First-principles data

According to r2SCAN meta-GGA, Zr2TaNbN4 in Pmm2 (+2% biaxial strain in (001), no Poisson relaxation) has an average nearest-neighbor distance ⟨dNN⟩ of 2.249 angstrom, a d_min(N–first shell) of 2.216 angstrom and a maximum distance from N to its first-shell neighbors of 2.325 angstrom.

At the DFT (PBE) level, an atomically thin sheet of Sb4Ga2Se6Te3 (biaxial strain ε∥ = +2%) shows an average nearest-neighbor distance ⟨dNN⟩ of 2.646 angstrom, a geometric thickness (center to center of the outermost atoms) of 8.518 angstrom, a d_min(Se–first shell) of 2.430 angstrom and a maximum distance from Se to its first-shell neighbors of 2.906 angstrom.

According to DFT (PBE), an atomically thin sheet of HfS2 (uniaxial Δa/a0 = +2%, with a the shortest lattice vector) has an average nearest-neighbor distance ⟨dNN⟩ of 2.550 angstrom, a geometric thickness (center to center of the outermost atoms) of 2.863 angstrom, a d_min(Hf–first shell) of 2.550 angstrom, a maximum distance from Hf to its first-shell neighbors of 2.569 angstrom and a lateral strain ε_lat (in-plane) of -0.377 %.

At the DFT-LDA level, Pt2S2SeTe in Cm (-3% uniaxial strain along [100], other dimensions held) shows an average nearest-neighbor distance ⟨dNN⟩ of 2.443 angstrom, a d_min(Te–first shell) of 2.612 angstrom and a maximum distance from Te to its first-shell neighbors of 2.632 angstrom.

At the DFT (PBE) level, Si2GeSn in P3m1 (+2% biaxial strain in (0001), no Poisson relaxation) shows an average nearest-neighbor distance ⟨dNN⟩ of 2.515 angstrom, a d_min(Ge–first shell) of 2.462 angstrom and a maximum distance from Ge to its first-shell neighbors of 2.539 angstrom.

According to rVV10, NbMoS4 in P-6m2 (in the unit cell of NbMoSe4) has an average nearest-neighbor distance ⟨dNN⟩ of 2.513 angstrom and a mean distance between the sulfur site and the 3 closest atoms of 2.513 angstrom.

According to DFT (PBE), TaMoO4 in P21/c ([001], [010] shear strain component = +3.38%) has an average nearest-neighbor distance ⟨dNN⟩ of 2.028 angstrom, a d_min(Mo–first shell) of 2.082 angstrom and a maximum distance from Mo to its first-shell neighbors of 2.163 angstrom.

At the DFT (PBE) level, Ga3BAs4 in R3m (in the unit cell of Ga3BP4) shows an average nearest-neighbor distance ⟨dNN⟩ of 2.239 angstrom and a mean distance between the As site and its first-shell neighbors of 2.287 angstrom.

According to r2SCAN meta-GGA, RuNi in P4/mmm (+4.5% shear strain between [001] and [100]) has an average nearest-neighbor distance ⟨dNN⟩ of 2.534 angstrom, a d_min(Ni–first shell) of 2.534 angstrom and a maximum distance from Ni to its first-shell neighbors of 2.616 angstrom.

According to DFT (PBEsol), LaYAl2O6 in R32 (+2.4% biaxial strain in (0001), no Poisson relaxation) has an average nearest-neighbor distance ⟨dNN⟩ of 2.017 angstrom, a d_min(La–first shell) of 2.417 angstrom and a maximum distance from La to its first-shell neighbors of 2.417 angstrom.

At the DFT (PBEsol) level, Mg2AgSn2 in I41/amd (in the unit cell of Li2AgSn2) shows an average nearest-neighbor distance ⟨dNN⟩ of 2.715 angstrom and a mean distance between the magnesium site and the 12 closest atoms of 3.075 angstrom.

According to DFT (PBEsol), HfZrCN in P21/m (+2.25% shear strain between [100] and [010]) has an average nearest-neighbor distance ⟨dNN⟩ of 2.266 angstrom, a d_min(N–first shell) of 2.257 angstrom and a maximum distance from N to its first-shell neighbors of 2.340 angstrom.